First-principles data

Within BLYP+D3(BJ), ordered In0.2Ga0.4Al0.4N (I-4m2) (remark: doubtful: it includes the strain energy of another functional's geometry) is found to have a formation energy per atom of -1.04 eV/atom.